Calculations on Rh4Al3Zn (Im-3m) with WC (remark: doubtful: it includes the strain energy of another functional's geometry) yield an energy relative to the composition-weighted average of RhZn and RhAl in their Pm-3m forms of -45.40 meV atom⁻¹.